First-principles data

FrOCN in Ima2, #46 by r2SCAN meta-GGA => O NQCC (absolute value) 7.00 MHz, highest O NQR frequency 2.10 MHz, Vzz at the N nucleus -1.44 ×10²¹ V/m², nitrogen electric field gradient (EFG) asymmetry parameter 0.25, N NQCC (absolute value) 0.709 MHz, highest N NQR frequency 0.576 MHz
C10H11ClN2O2S in P-1, #2 by r²SCAN+rVV10 => Cl NQCC (absolute value) 68.4 MHz, highest Cl NQR frequency 34.3 MHz
SrNiGe in C2/m, #12 by r2SCAN meta-GGA => Ni NQCC (absolute value) 12.1 MHz, highest Ni NQR frequency 6.11 MHz, Vzz at the Ge nucleus -11.4 ×10²¹ V/m², germanium electric field gradient (EFG) asymmetry parameter 0.92, Ge NQCC (absolute value) 54.0 MHz, highest Ge NQR frequency 8.34 MHz
Ba2Ag3Au4In in P-4m2, #115 by r2SCAN meta-GGA => In NQCC (absolute value) 70.9 MHz, highest In NQR frequency 11.8 MHz
Co2GeAs in P21/c, #14 by r2SCAN meta-GGA => As NQCC (absolute value) 68.9 MHz, highest As NQR frequency 36.8 MHz
Sr2CaBiO6 in P21/c by r2SCAN meta-GGA => Ca NQCC (absolute value) 1.13 MHz, highest Ca NQR frequency 0.234 MHz, Vzz at the Bi nucleus -6.93 ×10²¹ V/m², bismuth electric field gradient (EFG) asymmetry parameter 0.56, Bi NQCC (absolute value) 70.7 MHz, highest Bi NQR frequency 11.5 MHz
C2H18MnN2O12S2 in P-1, #2 by r²SCAN+U+rVV10 => Mn NQCC (absolute value) 9.82 MHz, highest Mn NQR frequency 2.63 MHz, Vzz at the C nucleus 3.47 ×10²¹ V/m², carbon electric field gradient (EFG) asymmetry parameter 0.37, Vzz at the S nucleus 1.05 ×10²¹ V/m², sulfur electric field gradient (EFG) asymmetry parameter 0.44
SrHfO3 in R-3c, #167 by r2SCAN meta-GGA => Hf NQCC (absolute value) 376 MHz, highest Hf NQR frequency 80.5 MHz, Vzz at the O nucleus 1.05 ×10²¹ V/m², oxygen electric field gradient (EFG) asymmetry parameter 0.10, O NQCC (absolute value) 0.652 MHz, highest O NQR frequency 0.195 MHz
SrSc(PO4)2 in C2/m, #12 by r2SCAN meta-GGA => Sc NQCC (absolute value) 19.8 MHz, highest Sc NQR frequency 4.17 MHz, Vzz at the P nucleus -0.92 ×10²¹ V/m², phosphorus electric field gradient (EFG) asymmetry parameter 0.07
ScNi3Ge2 in P63/mmc by r2SCAN meta-GGA => Ge NQCC (absolute value) 24.7 MHz, highest Ge NQR frequency 4.11 MHz
Li2CuRhF8 in Cmmm, #65 by r²SCAN+U => Cu NQCC (absolute value) 111 MHz, highest Cu NQR frequency 56.0 MHz, Vzz at the Rh nucleus -20.1 ×10²¹ V/m², rhodium electric field gradient (EFG) asymmetry parameter 0.36
LaZnAl in Pnma, #62 by r2SCAN meta-GGA => Zn NQCC (absolute value) 6.34 MHz, highest Zn NQR frequency 1.82 MHz, Vzz at the Al nucleus 0.71 ×10²¹ V/m², aluminum electric field gradient (EFG) asymmetry parameter 0.23, Al NQCC (absolute value) 2.52 MHz, highest Al NQR frequency 0.748 MHz
NaLi2Ni(CO3)(PO4) in P21 by r²SCAN+U => Ni NQCC (absolute value) 12.5 MHz, highest Ni NQR frequency 6.33 MHz, Vzz at the C nucleus 2.99 ×10²¹ V/m², carbon electric field gradient (EFG) asymmetry parameter 0.06, Vzz at the P nucleus 0.58 ×10²¹ V/m², phosphorus electric field gradient (EFG) asymmetry parameter 0.66
Ti2MnFeIr2Al2 in P-4m2, #115 by r2SCAN meta-GGA => Al NQCC (absolute value) 0.948 MHz, highest Al NQR frequency 0.279 MHz
Y2RhPd in P4/mmm, #123 by r2SCAN meta-GGA => Pd NQCC (absolute value) 14.8 MHz, highest Pd NQR frequency 4.43 MHz
Mn2AuN in P63/mmc by r2SCAN meta-GGA => N NQCC (absolute value) 0.307 MHz, highest N NQR frequency 0.299 MHz
EuNi2Si2N in I4/mmm, #139 by r2SCAN meta-GGA => N NQCC (absolute value) 0.183 MHz, highest N NQR frequency 0.139 MHz
SrNi2Ti2O7 in Fmm2 by r²SCAN+U => Ni NQCC (absolute value) 12.0 MHz, highest Ni NQR frequency 5.99 MHz, Vzz at the Ti nucleus -3.25 ×10²¹ V/m², titanium electric field gradient (EFG) asymmetry parameter 0.51, Ti NQCC (absolute value) 19.4 MHz, highest Ti NQR frequency 4.04 MHz
C12H11ClO in Cc, #9 by r²SCAN+rVV10 => Cl NQCC (absolute value) 66.9 MHz, highest Cl NQR frequency 33.5 MHz
BaCuAl in Pnma, #62 by r2SCAN meta-GGA => Cu NQCC (absolute value) 27.5 MHz, highest Cu NQR frequency 14.4 MHz, Vzz at the Al nucleus -2.38 ×10²¹ V/m², aluminum electric field gradient (EFG) asymmetry parameter 0.50, Al NQCC (absolute value) 8.43 MHz, highest Al NQR frequency 2.42 MHz
Li6BiSb in R-3m, #166 by r2SCAN meta-GGA => Sb NQCC (absolute value) 9.31 MHz, highest Sb NQR frequency 2.79 MHz
SrMg3I8 in R-3m, #166 by r²SCAN+rVV10 => Mg NQCC (absolute value) 1.24 MHz, highest Mg NQR frequency 0.345 MHz
Sc2ZrN2 in Immm, #71 by r2SCAN meta-GGA => Zr NQCC (absolute value) 66.9 MHz, highest Zr NQR frequency 20.1 MHz, Vzz at the N nucleus -0.31 ×10²¹ V/m², nitrogen electric field gradient (EFG) asymmetry parameter 0.51, N NQCC (absolute value) 0.151 MHz, highest N NQR frequency 0.132 MHz
Ba2ThHfO6 in I4/m, #87 by r2SCAN meta-GGA => Th NQCC (absolute value) 49.4 MHz, highest Th NQR frequency 14.8 MHz, Vzz at the Hf nucleus -0.088 ×10²¹ V/m², hafnium electric field gradient (EFG) asymmetry parameter 0.00, Hf NQCC (absolute value) 7.15 MHz, highest Hf NQR frequency 1.53 MHz